Q: What does r²SCAN give for SrCa<sub>2</sub>Al (space group No. 123)?
A: The mass density is 2.186 g/cc, the mean nearest-neighbor separation is 3.400 Å, the unit-cell edge length a is 3.839 Å, the cell parameter along the c axis is 10.04 Å and the mean distance d<sub>avg</sub> of the 8 nearest atoms from the Al site is 3.254 Å.

Q: What does r²SCAN give for Sc<sub>3</sub>Ti<sub>3</sub>Ru<sub>2</sub>Al<sub>4</sub> (space group No. 139)?
A: The mass density is 4.874 g/cc, the mean nearest-neighbor separation is 2.757 Å, the unit-cell edge length a is 4.536 Å, the cell parameter along the c axis is 19.48 Å, the avg. distance from Sc to its 14 NNs is 2.975 Å and the avg. distance from Ti to its 14 NNs is 2.976 Å.

Q: What does HSE06 give for Cs3LiMoWO8 (space group P3m1)?
A: The mass density is 4.509 g/cc, the mean nearest-neighbor separation is 2.054 Å, the unit-cell edge length a is 6.310 Å, the cell parameter along the c axis is 8.687 Å and the mean distance d<sub>avg</sub> of the 6 nearest atoms from the Li site is 2.736 Å.

Task: estimate the r²SCAN result for In<sub>2</sub>CO (space group No. 115).
Answer: mass density 6.561 g/cc, mean nearest-neighbor separation 2.185 Å, unit-cell edge length a 3.741 Å, cell parameter along the c axis 4.660 Å and mean distance d<sub>avg</sub> of the 4 nearest atoms from the In site 2.204 Å

Task: estimate the r²SCAN result for Cs2SrMgI2Br4 (space group I4/mmm).
Answer: mass density 3.997 g/cc, mean nearest-neighbor separation 3.022 Å, unit-cell edge length a 8.002 Å, cell parameter along the c axis 12.34 Å and mean distance d<sub>avg</sub> of the 6 nearest atoms from the Sr site 3.070 Å

Task: estimate the r²SCAN result for CsGeSbI<sub>6</sub> (space group No. 149).
Answer: mass density 3.962 g/cc, mean nearest-neighbor separation 3.112 Å, unit-cell edge length a 7.717 Å, cell parameter along the c axis 8.846 Å and mean distance d<sub>avg</sub> of the 6 nearest atoms from the Cs site 3.868 Å

Q: What does HSE06 give for AsOF (space group No. 166)?
A: The mass density is 4.641 g/cc, the mean nearest-neighbor separation is 1.965 Å, the unit-cell edge length a is 3.795 Å, the cell parameter along the c axis is 18.92 Å and the mean distance d<sub>avg</sub> of the 8 nearest atoms from the As site is 2.339 Å.

Q: What does r²SCAN give for Ba<sub>3</sub>LaN<sub>4</sub> (space group No. 139)?
A: The mass density is 5.879 g/cc, the mean nearest-neighbor separation is 2.409 Å, the unit-cell edge length a is 5.873 Å, the cell parameter along the c axis is 9.941 Å and the mean distance d<sub>avg</sub> of the 6 nearest atoms from the N site is 2.791 Å.

Task: estimate the r²SCAN result for ZnAg<sub>2</sub>TiS<sub>4</sub> (space group No. 82).
Answer: mass density 4.353 g/cc, mean nearest-neighbor separation 2.354 Å, unit-cell edge length a 5.711 Å, cell parameter along the c axis 10.69 Å and mean distance d<sub>avg</sub> of the 4 nearest atoms from the Zn site 2.328 Å

Task: estimate the r²SCAN result for TiTaNb<sub>2</sub> (space group No. 216).
Answer: mass density 9.698 g/cc, mean nearest-neighbor separation 2.846 Å, unit-cell edge length a 6.573 Å and mean distance d<sub>avg</sub> of the 8 nearest atoms from the Nb site 2.846 Å

Task: estimate the r²SCAN result for Ta<sub>3</sub>W<sub>5</sub>N<sub>8</sub> (space group No. 12).
Answer: mass density 15.87 g/cc, mean nearest-neighbor separation 2.194 Å, unit-cell edge length a 9.855 Å, b lattice parameter 5.746 Å, cell parameter along the c axis 5.815 Å and conventional unit cell angle β 90.07 degrees

Task: estimate the r²SCAN result for fluorite-type magnesium dihydride.
Answer: mass density 1.671 g/cc, mean nearest-neighbor separation 2.040 Å, unit-cell edge length a 4.712 Å and shortest interatomic distance involving Mg 2.040 Å
Measurements on MgH2 (P42/mnm) find a density of 1.44 g/cm³.

Q: What does r²SCAN give for La<sub>4</sub>Mg<sub>3</sub>Ga (space group No. 166)?
A: The mass density is 4.820 g/cc, the mean nearest-neighbor separation is 3.310 Å, the unit-cell edge length a is 5.535 Å, the cell parameter along the c axis is 27.20 Å and the mean distance d<sub>avg</sub> of the 8 nearest atoms from the Mg site is 3.424 Å.

Task: estimate the r²SCAN result for Cs2RbKCl3F (space group Pm).
Answer: mass density 3.052 g/cc, mean nearest-neighbor separation 3.005 Å, unit-cell edge length a 7.915 Å, b lattice parameter 4.690 Å, cell parameter along the c axis 7.966 Å and conventional unit cell angle β 108.4 degrees

Q: What does r²SCAN give for Cd2Zn3S3Se2 (space group R3m)?
A: The mass density is 4.872 g/cc, the mean nearest-neighbor separation is 2.422 Å, the unit-cell edge length a is 3.991 Å, the cell parameter along the c axis is 50.05 Å and the mean distance d<sub>avg</sub> of the 4 nearest atoms from the Cd site is 2.570 Å.

Q: What does r²SCAN give for CGe<sub>5</sub>Si<sub>2</sub> (space group No. 25)?
A: The mass density is 4.754 g/cc, the mean nearest-neighbor separation is 2.211 Å, the unit-cell edge length a is 3.729 Å, the b lattice parameter is 7.591 Å, the cell parameter along the c axis is 5.322 Å and the mean distance d<sub>avg</sub> of the 4 nearest atoms from the C site is 2.076 Å.

Task: estimate the r²SCAN result for AuCa2SrN (space group P4/mmm).
Answer: mass density 5.254 g/cc, mean nearest-neighbor separation 2.635 Å, unit-cell edge length a 4.786 Å, cell parameter along the c axis 5.227 Å and mean distance d<sub>avg</sub> of the 12 nearest atoms from the Au site 3.490 Å

Q: What does r²SCAN give for Ga2Al3S8 (space group C2/m)?
A: The mass density is 3.265 g/cc, the mean nearest-neighbor separation is 2.310 Å, the unit-cell edge length a is 11.84 Å, the b lattice parameter is 7.135 Å, the cell parameter along the c axis is 6.140 Å and the conventional unit cell angle β is 110.8 degrees.

Task: estimate the r²SCAN result for Rb<sub>2</sub>MoF<sub>4</sub>Br<sub>2</sub> (space group No. 139).
Answer: mass density 3.893 g/cc, mean nearest-neighbor separation 2.394 Å, unit-cell edge length a 6.909 Å and mean radius of the first coordination shell around the fluorine site 1.935 Å

Task: estimate the r²SCAN result for Zn2RhCu (space group P4mm).
Answer: mass density 9.439 g/cc, mean nearest-neighbor separation 2.520 Å, unit-cell edge length a 3.067 Å, cell parameter along the c axis 5.559 Å and mean distance d<sub>avg</sub> of the 12 nearest atoms from the Zn site 2.696 Å

Q: What does PBEsol give for Ti3Fe6InGa2 (space group Immm)?
A: The mass density is 8.169 g/cc, the mean nearest-neighbor separation is 2.472 Å, the unit-cell edge length a is 4.123 Å, the b lattice parameter is 5.841 Å, the cell parameter along the c axis is 12.37 Å and the avg. distance from In to its 8 NNs is 2.588 Å.

Task: estimate the PBEsol result for YZnAsO (space group No. 166).
Answer: mass density 5.989 g/cc, mean nearest-neighbor separation 2.320 Å, unit-cell edge length a 3.921 Å, cell parameter along the c axis 30.63 Å and mean distance d<sub>avg</sub> of the 4 nearest atoms from the As site 2.471 Å

Task: estimate the r2SCAN+D3(BJ) result for Ga2Sb2Te5Se (space group Cm).
Answer: mass density 5.637 g/cc, mean nearest-neighbor separation 2.629 Å, unit-cell edge length a 22.91 Å, b lattice parameter 4.215 Å, cell parameter along the c axis 6.721 Å and conventional unit cell angle β 93.21 degrees

Q: What does r²SCAN give for KSrHgP (space group No. 216)?
A: The mass density is 5.234 g/cc, the mean nearest-neighbor separation is 3.330 Å, the unit-cell edge length a is 7.690 Å and the mean distance d<sub>avg</sub> of the 8 nearest atoms from the P site is 3.330 Å.

Task: estimate the HSE06 result for ordered Cs<sub>1.5</sub>Rb<sub>0.5</sub>LiP (space group No. 6).
Answer: mass density 3.356 g/cc, mean nearest-neighbor separation 3.024 Å, unit-cell edge length a 6.603 Å, b lattice parameter 6.326 Å, cell parameter along the c axis 6.955 Å and conventional unit cell angle β 107.5 degrees

Task: estimate the r2SCAN+rVV10 result for Sn<sub>3</sub>CuO<sub>4</sub> (space group No. 38).
Answer: mass density 5.939 g/cc, mean nearest-neighbor separation 2.053 Å, unit-cell edge length a 3.914 Å, b lattice parameter 7.257 Å, cell parameter along the c axis 9.522 Å and mean distance d<sub>avg</sub> of the 4 nearest atoms from the Cu site 1.939 Å

Q: What does r²SCAN give for MgZn3Te4 (space group P-43m) (+3% biaxial strain in the (110) plane)?
A: The mass density is 4.887 g/cc, the mean nearest-neighbor separation is 2.693 Å, the minimum distance from Mg to its nearest neighbors is 2.787 Å, the maximum distance from Mg to its first-shell neighbors is 2.816 Å and the out-of-plane strain ε<sub>⊥</sub> for the (110) orientation is -2.004 %.

Q: What does r²SCAN give for BaMgAg<sub>2</sub> (space group No. 166)?
A: The mass density is 5.469 g/cc, the mean nearest-neighbor separation is 2.958 Å, the unit-cell edge length a is 4.828 Å, the cell parameter along the c axis is 17.03 Å and the mean distance d<sub>avg</sub> of the 10 nearest atoms from the Ag site is 3.163 Å.

Q: What does r²SCAN give for YCu<sub>4</sub>Ga<sub>2</sub> (space group No. 139)?
A: The mass density is 7.826 g/cc, the mean nearest-neighbor separation is 2.499 Å, the unit-cell edge length a is 6.372 Å, the cell parameter along the c axis is 5.043 Å and the mean distance d<sub>avg</sub> of the 10 nearest atoms from the Ga site is 2.615 Å.

Q: What does r²SCAN give for RhNiP (space group No. 216)?
A: The mass density is 8.275 g/cc, the mean nearest-neighbor separation is 2.324 Å, the unit-cell edge length a is 5.367 Å and the mean distance d<sub>avg</sub> of the 4 nearest atoms from the Rh site is 2.324 Å.

Task: estimate the r2SCAN+D3(BJ) result for TaS<sub>2</sub>IBr (space group No. 2).
Answer: mass density 5.659 g/cc, mean nearest-neighbor separation 2.439 Å, unit-cell edge length a 6.591 Å, b lattice parameter 6.785 Å, cell parameter along the c axis 7.682 Å and mean distance d<sub>avg</sub> of the 9 nearest atoms from the Ta site 2.683 Å

Task: estimate the r²SCAN result for BaCu<sub>2</sub>TiO<sub>3</sub>Se (space group No. 1).
Answer: mass density 5.288 g/cc, mean nearest-neighbor separation 2.000 Å, unit-cell edge length a 4.993 Å, b lattice parameter 5.089 Å, cell parameter along the c axis 6.309 Å and mean distance d<sub>avg</sub> of the 3 nearest atoms from the O site 2.106 Å